compound	symmetry	system	method	result	experiment
Bi₃S₄	R3̄m, rhombohedral	+1.6% biaxial strain in (0001), no Poisson relaxation	r²SCAN+D3(BJ)	D(E) averaged from about 0.2 eV below to about 0.2 eV above E_F 0.329 states/eV per atom; strain energy per atom 5.176 meV atom⁻¹; half-trace of the in-plane stress tensor (compression negative) 2.002 GPa	-
CdSc₂S₄	R3̄m, rhombohedral	-	rev-vdW-DF2	computed lowest direct bandgap 2.278 eV	CdSc2S4 (spinel, Fd-3m): optical gap = 2.3 eV (optical absorption)
Mn₂Ru₂PtNi₃	C2/m, monoclinic	fixed Mn₂Fe₂PtNi₃ cell	HSE06 hybrid DFT	D(E) averaged from about 0.4 eV below to about 0.4 eV above E_F 0.490 states/eV per atom; maximum spin magnetic moment on a single atom 4.022 μ_B	-
VAu₂	Immm, orthorhombic	fixed TaAu₂ cell	PBEsol+DMFT	computed band-gap energy 0.00 eV	-